Computed values

With r2SCAN on HSE06 geometries, we obtain for a Ca atom occupying an Al lattice site in wurtzite aluminium nitride (P63mc) (charge +1, spin 1, about Cs symmetry, nucleus: Al with 4 N at 1.85 to 1.94 Å, 1.94 Å from the atom with the most spin, mean of 2 alike) (remark: the isotropic part lacks core polarization) an isotropic ²⁷Al HFCC of -11.0 MHz and a ²⁷Al anisotropic hyperfine constant b (A∥ = a + 2b) of 0.35 MHz.
With hybrid DFT (HSE06), we obtain for Hf on Al's site next to a vacancy of Al in theta-Al2O3 (C2/m) (charge +1, spin 3/2, on the Al site with 4 O at a mean 1.77 Å and the Al site with 4 O at a mean 1.77 Å, about Cs symmetry, nucleus: Al with 4 O at 1.74 to 1.80 Å, 1.8 Å from the atom with the most spin, mean of 2 alike) (remark: the ground state is unsure; the isotropic part lacks core polarization) an isotropic ²⁷Al HFCC of -9.07 MHz and a ²⁷Al anisotropic hyperfine constant b (A∥ = a + 2b) of 0.42 MHz.
Calculations on an Al atom occupying a Sn lattice site neighboring an Al atom occupying a Sn lattice site in rutile tin(IV) oxide (P42/mnm) (charge -1, spin 1/2, about Cs symmetry, nucleus: Al with 6 O at 1.89 to 2.11 Å, part of the defect, 2.11 Å from the atom with the most spin) with PBEsol on HSE06 geometries (remark: the isotropic part lacks core polarization) yield an isotropic ²⁷Al HFCC of -14.1 MHz and a ²⁷Al anisotropic hyperfine constant b (A∥ = a + 2b) of 0.43 MHz.
Calculations on an Al atom occupying a Ge lattice site neighboring a Ga atom occupying a Ge lattice site in tetragonal germanium oxide (charge -1, spin 1/2, about Cs symmetry, nucleus: Al with 6 O at 1.84 to 1.98 Å, part of the defect, 1.98 Å from the atom with the most spin) with hybrid DFT (HSE06) (remark: the isotropic part lacks core polarization) yield an isotropic ²⁷Al HFCC of -13.8 MHz and a ²⁷Al anisotropic hyperfine constant b (A∥ = a + 2b) of 1.01 MHz.
With PBEsol on HSE06 geometries, we obtain for Al on Zr's site next to Ga on Hf's site in HfZrO4 (Pc) (polar orthorhombic phase, Hf and Zr in alternate (001) planes, charge -1, spin 1/2, about C1 symmetry, nucleus: Al with 6 O at 1.92 to 2.00 Å, part of the defect, 1.95 Å from the atom with the most spin) (remark: this charge is never the stable one; the isotropic part lacks core polarization) an isotropic ²⁷Al HFCC of -23.1 MHz and a ²⁷Al anisotropic hyperfine constant b (A∥ = a + 2b) of 0.79 MHz.
Calculations on an Al atom occupying a Si lattice site neighboring a Ti atom occupying a Si lattice site in β-trisilicon tetranitride (charge 0, spin 1/2, about C1 symmetry, nucleus: Al with 4 N at 1.81 to 1.90 Å, part of the defect, 1.9 Å from the atom with the most spin) with r2SCAN on HSE06 geometries (remark: the isotropic part lacks core polarization) yield an isotropic ²⁷Al HFCC of -18.1 MHz and a ²⁷Al anisotropic hyperfine constant b (A∥ = a + 2b) of 0.34 MHz.